Mo3Sb (molybdenum antimonide) (Pm-3n), compare: elements | DFT-LDA | volume V calculated within the local density approximation (LDA) 15.91 Å³/atom | LDA-calculated formation enthalpy ΔHf at 0 K 0.069 eV per atom
calcio-olivine (Ca2SiO4) | the study of doping limits (r²SCAN, against HSE06's band edges) | n-type pinning energy below the CBM 0.00 eV | lowest Fermi level attainable by p-type doping, referenced to the VBM 0.61 eV
PbMn13SeS13 (R3) | HSE06 hybrid DFT | formation energy per atom -1.09 eV per atom
Y5GaTe4 (C2/c) | r²SCAN+rVV10 | shear modulus 37 GPa | elastic modulus (E) 92 GPa
RuIrP2 (ruthenium iridium phosphide) (P2_1/m) | r2SCAN meta-GGA | magnetic moment per atom 0.00 Bohr magnetons per atom
Cs2RbAl2AsSe3 (Pnma) | G0W0@r²SCAN | calculated QP gap at the G0W0 level 2.93 eV
KHg4Ga5Se6S6 (P1), (1-10) surface plane | r2SCAN meta-GGA | specific surface energy 0.35 J/m2
Li7CuAl8O16 (lithium copper aluminum oxide) (R-3m) | r2SCAN meta-GGA | hole self-trapping energy 1.11 eV | hole polaron level depth (ε_pol − E_VBM) 2.33 eV